Calculated properties

RPBE on r²SCAN geometries gives Ag substituting for Ta in amorphous Ta50Si20N30 (mean value over the sites sampled) (remark: not checked against measurements; a learned potential made the glass) an E_sub with μ_Ag and μ_Ta set to the bulk elements of 2.12 eV. rev-vdW-DF2 predicts that a single Si-for-Ni substitution 5.0 Å deep in the Ni/Si-terminated NiSi(010) slab (b < a < c setting) (remark: this method missed its lab check on pure metals) has a Si_Ni defect formation energy (μ_Si from solid Si, μ_Ni from ferromagnetic bulk Ni) of 2.58 eV. RPBE on rescaled rev-vdW-DF2 geometries gives a single germanium atom substituted into the molybdenum lattice 2.1 Å beneath the (110) face (remark: the same calculation in rev-vdW-DF2 missed its lab check on pure metals; run without spin, though it may be magnetic) an E_sub (Ge replacing Mo, solid Ge and Mo as references) of 0.29 eV and a ΔE_seg (this site minus the equivalent site at 4.4 Å depth) of 0.17 eV. RPBE on rescaled rev-vdW-DF2 geometries gives a single zinc atom substituted into the iridium lattice 2.2 Å beneath the (111) face (remark: the same calculation in rev-vdW-DF2 missed its lab check on pure metals) an E_sub (Zn replacing Ir, solid Zn and Ir as references) of -0.24 eV and a ΔE_seg (this site minus the equivalent site at 4.4 Å depth) of -0.39 eV. BEEF-vdW on rescaled rev-vdW-DF2 geometries predicts that one Ga atom replacing one Si atom 4.4 Å under the Si-terminated (112) face of MoSi2 in its tetragonal form (remark: the same calculation in rev-vdW-DF2 missed its lab check on pure metals) has an energy change on replacing one silicon atom with gallium drawn from gaseous GaH3 less 3/2 H2, the removed atom going to solid silicon of -0.66 eV. r²SCAN+rVV10 on rescaled rev-vdW-DF2 geometries gives Co/Si-terminated CoSi(100) with one Co atom 3.0 Å below the surface replaced by I (structural relaxation displaces iodine from the site) (remark: the same calculation in rev-vdW-DF2 missed its lab check on pure metals; the slab may have a lower magnetic state; the clean slab may be magnetic; metastable, as a structure with a displaced host atom lies over 1 eV lower) an energy to replace cobalt with iodine, using ferromagnetic solid cobalt and gas-phase HI minus ½ H2 as reservoirs of 7.83 eV. RPBE on rescaled rev-vdW-DF2 geometries gives S in place of one Si atom 3.1 Å below the Si-terminated C54-TiSi2(111) surface (axes a < b < c) (remark: the same calculation in rev-vdW-DF2 missed its lab check on pure metals; the clean surface is partly reconstructed) a ΔE for host + H2S(g) → host with S replacing one Si + H2(g) + Si(s) of 0.61 eV and a ΔE_seg (this site minus the equivalent site at 4.4 Å depth) of 0.02 eV. rev-vdW-DF2 predicts that Cl in place of one Ti atom 2.2 Å below the TiN(100) surface (Cl relaxes off the site) (remark: this method missed its lab check on pure metals; metastable, as the impurity lies over 1 eV lower away from the site) has a substitution energy of Cl for Ti (Cl referenced to gas-phase HCl minus ½ H2, Ti to solid Ti) of 9.51 eV. rev-vdW-DF2 gives one I-for-Al substitution 5.7 Å deep in NiAl(100) with Al termination (remark: this method missed its lab check on pure metals; the clean slab may be magnetic) a substitution energy of I for Al (I referenced to gas-phase HI minus ½ H2, Al to solid Al) of 4.50 eV. r²SCAN+rVV10 on rescaled rev-vdW-DF2 geometries predicts that stepped Rh(211) with one Rh atom at a depth of 0.7 Å replaced by W (remark: the same calculation in rev-vdW-DF2 missed its lab check on pure metals; the slab may have a lower magnetic state) has an E_sub (W replacing Rh, solid W and Rh as references) of -0.74 eV and a ΔE_seg (this site minus the equivalent site at 4.5 Å depth) of 0.13 eV. r²SCAN+rVV10 on rescaled rev-vdW-DF2 geometries predicts that Al-terminated RuAl(100) with one Ru atom 1.3 Å below the surface replaced by Ag (remark: the same calculation in rev-vdW-DF2 missed its lab check on pure metals) has an E_sub (Ag replacing Ru, solid Ag and Ru as references) of 1.37 eV and a ΔE_seg (this site minus the equivalent site at 4.3 Å depth) of 0.84 eV. rev-vdW-DF2 gives S in place of one Nb atom 4.1 Å below the Si-terminated NbSi2(10-12) surface (S relaxes off the site) (remark: this method missed its lab check on pure metals) a ΔE for host + H2S(g) → host with S replacing one Nb + H2(g) + Nb(s) of 3.76 eV. RPBE on rescaled rev-vdW-DF2 geometries gives Si-terminated CoSi2(111) with one Co atom 3.8 Å below the surface replaced by Sc (structural relaxation displaces scandium from the site) (remark: the same calculation in rev-vdW-DF2 missed its lab check on pure metals; the thin clean slab is slightly more stable with its upper planes slid; a host atom moved far off its site) a Sc_Co defect formation energy (μ_Sc from solid Sc, μ_Co from ferromagnetic bulk Co) of 1.78 eV. BEEF-vdW on rescaled rev-vdW-DF2 geometries gives In in place of one Si atom in the top plane of the Ru/Si-terminated CsCl-type RuSi(110) surface (remark: the same calculation in rev-vdW-DF2 missed its lab check on pure metals) an energy change on replacing one silicon atom with indium drawn from gaseous InH3 less 3/2 H2, the removed atom going to solid silicon of -2.03 eV and a ΔE_seg (this site minus the equivalent site at 4.2 Å depth) of -2.29 eV. BEEF-vdW on rescaled rev-vdW-DF2 geometries predicts that one Al dopant at a first-layer Ru lattice site of the Ru(0001) slab (remark: the same calculation in rev-vdW-DF2 missed its lab check on pure metals) has an E_sub (Al replacing Ru, solid Al and Ru as references) of -1.64 eV and a ΔE_seg (this site minus the equivalent site at 4.2 Å depth) of -0.97 eV. RPBE on rescaled rev-vdW-DF2 geometries gives a single bromine atom substituted into the tungsten lattice 3.1 Å beneath the (100) face (remark: the same calculation in rev-vdW-DF2 missed its lab check on pure metals) a substitution energy of Br for W (Br referenced to gas-phase HBr minus ½ H2, W to solid W) of 5.41 eV. BEEF-vdW on rescaled rev-vdW-DF2 geometries predicts that Ru in place of one Ni atom 0.7 Å below the Si-terminated NiSi2(111) surface (remark: the same calculation in rev-vdW-DF2 missed its lab check on pure metals) has a Ru_Ni defect formation energy (μ_Ru from solid Ru, μ_Ni from ferromagnetic bulk Ni) of -0.14 eV and a ΔE_seg (this site minus the equivalent site at 3.8 Å depth) of 0.22 eV. r²SCAN+rVV10 on rescaled rev-vdW-DF2 geometries predicts that substitutional B at the W site 5.1 Å below the Si-terminated (112) surface of tetragonal WSi2 (structural relaxation displaces boron from the site) (remark: the same calculation in rev-vdW-DF2 missed its lab check on pure metals) has an energy change on replacing one tungsten atom with boron drawn from gaseous BH3 less 3/2 H2, the removed atom going to solid tungsten of 3.90 eV. BEEF-vdW on rescaled rev-vdW-DF2 geometries gives a single zinc atom substituted into the aluminum lattice 4.7 Å beneath the (111) face (remark: the same calculation in rev-vdW-DF2 missed its lab check on pure metals) an E_sub (Zn replacing Al, solid Zn and Al as references) of 0.14 eV. RPBE on rescaled rev-vdW-DF2 geometries predicts that one Ga dopant at a first-layer Ta lattice site of the Ta(110) slab (remark: the same calculation in rev-vdW-DF2 missed its lab check on pure metals) has an energy change on replacing one tantalum atom with gallium drawn from gaseous GaH3 less 3/2 H2, the removed atom going to solid tantalum of -2.10 eV and a ΔE_seg (this site minus the equivalent site at 4.6 Å depth) of -0.72 eV. RPBE on rescaled rev-vdW-DF2 geometries gives Ta_Al in γ-TiAl(110) (Al termination, depth 5.5 Å) ((hkl) based on the 4-atom cell) (remark: the same calculation in rev-vdW-DF2 missed its lab check on pure metals) an E_sub (Ta replacing Al, solid Ta and Al as references) of 1.01 eV. BEEF-vdW on rescaled rev-vdW-DF2 geometries gives Al-terminated Al3Ti(110) with one Ti atom 1.3 Å below the surface replaced by C (structural relaxation displaces carbon from the site) (remark: the same calculation in rev-vdW-DF2 missed its lab check on pure metals; metastable, as a structure with a displaced host atom lies lower) a substitution energy E_subst with CH4 gas minus 2 H2 as the C source and solid Ti as the Ti sink of 4.40 eV and a ΔE_seg (this site minus the equivalent site at 4.0 Å depth) of -0.04 eV. rev-vdW-DF2 gives a single germanium atom substituted into the copper lattice 2.5 Å beneath the (110) face (remark: this method missed its lab check on pure metals) an E_sub (Ge replacing Cu, solid Ge and Cu as references) of 0.09 eV and a ΔE_seg (this site minus the equivalent site at 3.7 Å depth) of 0.03 eV. BEEF-vdW on rescaled rev-vdW-DF2 geometries predicts that Mo_Ni in the outermost plane of δ-Ni2Si(100) (Ni termination) (b < a < c setting) (remark: the same calculation in rev-vdW-DF2 missed its lab check on pure metals; the clean slab may be magnetic) has a Mo_Ni defect formation energy (μ_Mo from solid Mo, μ_Ni from ferromagnetic bulk Ni) of 1.68 eV.